Computed values

hydrolytic Si–O scission aided by H₃PO₄(aq) in the Si(CH₃)₂(OH)-OH cluster representing a low-k SiCOH dielectric, extra explicit waters: 3, etchant: 1 M, mechanism: associative, path: alternative to the lowest found; ωB97M-V/SMD//B3LYP-D4 (remark: this method missed its lab check); Δ‡G at 25 °C (greatest increase from the reactants or any preceding local minimum): 85.9 kJ mol⁻¹
hydroxyl-covered anatase TiO₂(001) with a terminal OH density of 4.7 × 10¹⁴ cm⁻², O atom (bonded to H and P; donating an H bond to O; O-P 1.53 Å) of intact adsorbed BuPO3H2, adsorbed at a surface density of 0.78 × 10¹⁴ per cm²; PBEsol ΔSCF on r2SCAN+rVV10 geometries (remark: not checked against measurements; the real surface's full reconstruction is left out); core-level O 1s binding-energy shift (relative to O bonded to H and P in gaseous BuPO3H2): -1.61 eV
isolated slab with 6 metal-atom layers built from bulk ferroelectric Pca21 HfO₂ in the (111) orientation, polar axis c, with 1 × (OH⁻ added on the positive face and H⁺ added on the negative face), doped with 1 Al for Hf and 1 interstitial H per 45 Å² cell, dopants in the outermost cation layer at the polarization's positive face; PBEsol on r2SCAN+rVV10 geometries (remark: not checked against measurements); energy of solution of aluminum from corundum and H₂O, forming monoclinic HfO₂: -0.437 eV per Al
the sublimation Al2(tBu)4(CH5N2)2(s) → Al2(tBu)4(CH5N2)2(g) (CH5N2 has SMILES CN[NH-]), molecular crystal, space group P21/c, 4 formula units per primitive cell, hypothetical packing copied from the Ga analogue; PBE0-D4//rev-vdW-DF2 (remark: the same calculation in rev-vdW-DF2 missed its lab check on differences between like compounds); vibrationless sublimation energy Δ_subE at 0 K: 114.1 kJ mol⁻¹; subl. enthalpy (298 K, ΔE_static − 2RT approximation): 109.2 kJ mol⁻¹; change in D4 dispersion energy on sublimation (static, gas minus crystal): 129.1 kJ mol⁻¹
MgZnO₂ (Pmc21) with 6.25% of the Mg sites occupied by Ce (1.3×10²¹ cm⁻³), ordered alloy, periodic dopants in charge state q = 0, undoped lattice parameters from r2SCAN, w/o SOC; LAK on r2SCAN geometries (remark: not checked against measurements); penetration of the Fermi level into the conduction band of the impurity-free host with as many electrons in a uniform positive background: 1.086 eV
MgZnSe2 (P-4m2), Sc on Zn's site, an ordered alloy; HSE06 (remark: less sure for a partly filled d or f shell; the host's gap may be too narrow; this method missed its lab check); trap level E_t − E_v (0/1+): 2.78 eV; trap depth E_c − E_t (0/1+): 0.16 eV
amorphous 3:2:1 indium-gallium-zinc oxide, O atom (bonded to 4 In; 3.58 Å from the defect) at interstitial H (charge +1; as a hydroxyl; nearest metals Zn at 2.4 Å, In at 2.5 Å, Zn at 2.5 Å, Ga at 2.6 Å and Zn at 2.7 Å); HSE06 on r2SCAN geometries (remark: such values missed their lab check; a learned potential made the glass; the sign means little, as η is near 1); ¹⁷O QCC (C_Q): 2.47 MHz
cubic Ni₃Si (Pm-3m), Pᵢ migration, kick-out path with P replacing Ni, in 1 bar P2, treated as a dilute solid solution with no compound precipitation; r2SCAN + harmonic transition-state theory (remark: not checked against measurements; the small cell strains the interstitial, raising its energy; the small cell strains the saddle, raising its energy; one saddle of the network is mostly a move of host atoms, with an assumed prefactor; one hop wasn't confirmed by a DFT saddle, so a barrier may be higher); log10 permeability in atoms/(m·s) at 100 °C: -17.3; log10 permeability in atoms/(m·s) at 400 °C: -1.8; log10 permeability in atoms/(m·s) at 800 °C: 5.5
Al(CH₃)Cl(ads) → AlCl(ads) + CH₃(ads) on Ni₂Al₃(10-11) with Al termination; r2SCAN+rVV10//rev-vdW-DF2 (remark: the same calculation in rev-vdW-DF2 missed its lab check; the barrier may be too low, as DFT didn't follow the whole path); reaction barrier measured from the adsorbed reactant: 0.35 eV
initially bare Ru(10-10), after adsorbing 1.1 F per nm², 0.92 nm² cell; rev-vdW-DF2//r2SCAN+rVV10 (remark: r2SCAN+rVV10 missed its lab check on level shifts; r2SCAN+rVV10's magnetism here may be an artefact); work function Φ: 5.31 eV; work function change upon surface modification: 0.30 eV
otherwise H-covered Si(001)-2×1 with unrebonded SB steps, reaction SiH2Cl* + H* → SiH2* + HCl(g) (elimination from an adsorbed fragment; the group's Cl leaves with the other site's H) at two neighbouring atoms of a step's edge (Si-SiH2Cl and Si-H), 4.73 nm² cell; rev-vdW-DF2//r2SCAN+rVV10 (remark: not checked against measurements; a lower path may exist; the path ends above the lowest product, and the step's own rise may be far lower; the path's product lies well above the lowest); E_a,overall incl. desorption (largest energy increase from any state to a later one): 3.01 eV
amorphous 2:1:3 indium-gallium-zinc oxide, O atom (bonded to 1 In and 3 Zn at 1.97 to 2.28 Å), non-defective cell, melt-quench realization 5; r²SCAN (remark: such values missed their lab check; a learned potential made the glass); ¹⁷O QCC (C_Q): -1.27 MHz; asymmetry parameter η of the electric field gradient tensor: 0.13
N₂H₄* → 2 NH₂* step on Mo(321) bearing an adlayer of 1.2 C₆H₆/nm², slab cell with a surface area of 1.67 nm²; rev-vdW-DF2 (remark: this method missed its lab check on clean surfaces' barriers; no saddle was found on the path; the clean surface's cell may differ in width); highest energy along the proposed pathway minus the clean-surface value, both relative to the gas phase: 0.04 eV
wurtzite AlN (P63mc), Mg on Al's site next to Zr on Al's site, charge +1, spin 1/2, about Cs symmetry, nucleus: N with 4 Al at 1.89 Å, 2.9 Å from the atom with the most spin; PBEsol on HSE06 geometries; isotropic ¹⁴N hfcc: 1.31 MHz; axial part b of the ¹⁴N hyperfine interaction (A∥ = a_iso + 2b): 3.15 MHz; e²Qq/h (¹⁴N): 0.36 MHz; spin density integrated over the atom's Voronoi cell: 0.060 electrons
oxygen-doped GaAlAs₂ (P-4m2) with [O_As] = 1.4×10²¹ cm⁻³ (6.25% of that sublattice), ordered alloy, periodic array of neutral dopants, at the undoped r2SCAN lattice, site symmetry mm2; r²SCAN (remark: not checked against measurements; another form is close in energy, and other methods may prefer it); mean O nearest-neighbour bond length: 2.418 Å; smallest first-neighbour distance around oxygen: 1.748 Å; longest bond length around O: 3.088 Å; magnitude of the O off-centring from the lattice site: 0.82 Å; supercell magnetic moment per dopant atom: 0.93 Bohr magnetons; average first-shell distance around the replaced atom in the undoped lattice: 2.457 Å
wurtzite GaN (P63mc), Mn on Ga's site next to Sn on Ga's site, net spin 4 μB at charge +1 and 5 μB at charge 0; r²SCAN (remark: such values missed their lab check); spectral width of the emission at T = 0 K (e⁻ capture, initial q = +1): 0.45 eV
amorphous In-Ga-Zn oxide (In:Ga:Zn = 2:3:1), Ga atom (bonded to 5 O at 1.90 to 2.00 Å), defect-free, quenched sample 4; r²SCAN (remark: such values missed their lab check; a learned potential made the glass); ⁷¹Ga NMR quadrupolar coupling parameter C_Q: -15.7 MHz; asymmetry parameter η of the electric field gradient tensor: 0.86
amorphous oxide of In and Zn in the atomic ratio 1:2, Zn atom (bonded to 4 O; 3.17 Å from the defect) at interstitial H (charge -1; as H on metal; nearest metals Zn at 1.9 Å, In at 1.9 Å, Zn at 1.9 Å, Zn at 3.2 Å and Zn at 3.2 Å); r²SCAN (remark: not checked against measurements; a learned potential made the glass; usually not the lowest form at this charge; includes a lasting rearrangement of the glass; without the cell's charged background, about 0.2 eV higher per unit of positive charge; with the core hole its sign may differ); initial-state Zn 1s core-level binding energy shift relative to the Zn average in the defect-free film: 0.13 eV; change in the atom's initial-state Zn 1s binding energy on introducing the defect: 0.06 eV
aqueous cleavage of the Si-O bond of Si(OH)3-OAs(OH)2 (a cluster model of arsenic-doped oxide) by HF2⁻ with NH4⁺, 3 extra explicit H2O, [preassociated etchant] = 1 M, associative mechanism; ωB97M-V/C-PCM//B3LYP-D4 (remark: this method missed its lab check); Δ‡G at 25 °C (greatest increase from the reactants or any preceding local minimum): 45.1 kJ mol⁻¹; log10 of the Eyring rate constant per bond (s⁻¹) at 25 °C and 1 M preassociated etchant: 4.9
(111)-oriented β-PbF₂ surface, ligand transfer F* + AlCl(CH3)2 → Cl* + AlF(CH3)2, which hands Cl to a top Pb atom (originally bonded to 7 F), 1.35 nm² slab cell; HSE06-D3(BJ)//r2SCAN+rVV10 (remark: not checked against measurements); initial-state adsorption energy E_ads (negative values indicate binding): -2.05 eV
GaAs (F-43m) with Hf on 1.56% of the Ga sites (3.4×10²⁰ cm⁻³), periodic array of neutral dopants, at the undoped r2SCAN lattice, no spin-orbit coupling; TASK on r2SCAN geometries (remark: not checked against measurements); calculated host bandgap before doping: 1.543 eV
alpha-Al₂O₃, hydrogen-fluorine pair (Hᵢ–F_O), M_tot = 1 μ_B at q = -1, M_tot = 0 μ_B at q = -2, metastable state at q = -1; HISS (remark: one charge is never the lowest (negative U); it has rearranged away from the named sites; such values missed their lab check); Franck-Condon photoionization energy for electron release from charge -2: 3.88 eV; vertical emission energy for radiative hole capture at charge state -2: 5.57 eV
cubic diamond (C), carbon-magnesium pair (Cᵢ–Mg_C), ground-state configuration in each charge state; r²SCAN; relaxation volume for q = -2, E_F at the VBM: 20.1 Å^3; relaxation volume ΔV_rel of the -2 charge state, Fermi energy at the conduction band edge: 18.4 Å^3; lowest (most negative or least positive) strain derivative of the formation energy among defect orientations, (001) biaxial tension, charge state -2, Fermi level at the valence band maximum: -1243 meV/%; maximum dE_f/dε over defect orientations for biaxial tensile strain in the (001) plane, q = -2, E_F at the VBM: -539 meV/%; dE_f/dε for uniaxial stress ∥ [110] (ε > 0 in tension, q = -2, E_F = E_VBM, min. over orientations): -669 meV/%; maximum strain derivative of the defect formation energy over orientations, uniaxial tension along [110], charge state -2, Fermi level at the VBM: -212 meV/%
reaction of OH⁻ with SiF₃-SiH₂CH₃ in water breaking the Si-Si bond (cluster model of carbon-doped Si), 3 additional explicit water molecules, 1 M etchant, associative mechanism; ωB97M-V/SMD//B3LYP-D4 (remark: this method missed its lab check); Δ‡G at 25 °C (greatest increase from the reactants or any preceding local minimum): 96.3 kJ mol⁻¹; log₁₀(k_TST/s⁻¹) per bond (25 °C, [etchant] = 1 M): -4.1
CO-precovered (11.2 nm⁻²), Al-terminated RuAl(100) with adsorbed CO₂, slab cell with a surface area of 1.07 nm²; RPBE//rev-vdW-DF2 (remark: the same calculation in rev-vdW-DF2 missed its lab check on clean surfaces; an adsorbed state may be short-lived; it binds differently on the clean surface); ΔE_ads relative to the clean surface (positive = weaker adsorption): 0.93 eV
bare Si0.5Ge0.5(100), with buckled dimers (p(2×2)), etch step (*Ge)(*GeCl)(*Si)SiCl → (*Ge)(*Si)SiCl2 + *Ge (Cl moving from its neighbour; once the site has reacted with 1 Cl2), 1.22 nm² cell; HSE06-D3(BJ)//r2SCAN+rVV10 (remark: not checked against measurements; one random arrangement of the alloy); reaction energy: 1.18 eV
initially bare tetragonal SrTiO3(001), TiO2-ended, after adsorbing 7.4 HF per nm², reaction HF(g) → HF(surface, split or whole), 1.21 nm² cell; RPBE//r2SCAN+rVV10 (remark: not checked against measurements; a rebuilt layer, which a real surface needn't reach); mean ΔE_rxn from zero up to this coverage: -1.30 eV; average ΔE of reaction over the coverage range from 5.0 per nm² to the present coverage: -1.02 eV
amorphous Ga-Zn oxide (Ga:Zn = 1:5), O atom (bonded to 4 Zn; 3.83 Å from the defect) at an O vacancy holding two H (charge +2; as one H on metal and a hydroxyl; the missing O was bonded to 1 Ga and 3 Zn; nearest metals Ga at 1.8 Å, Zn at 1.9 Å, Zn at 2.5 Å, Ga at 3.2 Å and Zn at 3.2 Å); LAK on r2SCAN geometries (remark: such values missed their lab check; a learned potential made the glass); ¹⁷O QCC (C_Q): 1.70 MHz
amorphous SiO₂ slab bearing 4.1 OH per square nanometer of surface, band of the Si-O stretch of OH bonded to Si (mixed with the symmetric Si-O stretch of OH bonded to Si; motion of the slab's own bonds; the 3rd highest in wavenumber of 3 such; one mode per cell) at the reacting site after the step O-H* + SiMe3Cl → O-SiMe3* + HCl, 1.5 nm² per periodic cell; GGA-PBEsol (remark: such values missed their lab check in r2SCAN+rVV10; one small patch, and a learned potential made the glass; the product may have lower forms); harmonic frequency ω: 930 cm-1
the gas-phase ligand exchange Cu(acac)2 + AlI3 → Cu(acac)I + Al(acac)I2, acac: acetylacetonate; PW6B95-D3(BJ)//ωB97X-D3(BJ) (remark: not checked against measurements); ΔH_rxn at 298 K: -145.5 kJ mol⁻¹
low-density a-InGaZnO₄ model with ρ = 4.75 g·cm⁻³, O atom (neighbours Zn at 1.90 Å (which has 2 O), Zn at 1.99 Å (4 O), In at 2.21 Å (6 O); 2.29 Å from the defect) at an O vacancy holding one H (charge 0; as H on metal; the missing O was bonded to 1 In and 3 Zn; nearest metals Zn at 1.8 Å, Zn at 1.9 Å, In at 2.1 Å, Zn at 2.3 Å and Zn at 3.4 Å); HSE06 on r2SCAN geometries (remark: a learned potential made the glass; this form is never the stable one in HSE06); atomic s spin population ρ_s in the PAW sphere: 0.006 electrons; l = 1 projected spin population in the atom's PAW augmentation sphere: 0.064 electrons
overall reaction Ni(PF₃)₄(g) + SiCl₄(g) + 2H₂(g) = NiSi(s) + 4PF₃(g) + 4HCl(g); rev-vdW-DF2 (remark: this method missed its lab check, putting depositions too far uphill); Gibbs reaction energy at 200 °C, all gases at 1 bar each: 0.50 eV; Gibbs reaction energy at 300 °C, all gases at 1 bar each: -0.14 eV; Gibbs reaction energy at 400 °C, all gases at 1 bar each: -0.78 eV